With SCAN, we obtain for Li4HfZrO6 (C2) (remark: doubtful: it includes the strain energy of another functional's geometry) an alloy formation enthalpy from the C2/c parent compounds Li<sub>2</sub>ZrO<sub>3</sub> and Li<sub>2</sub>HfO<sub>3</sub> of 0.030 meV/atom.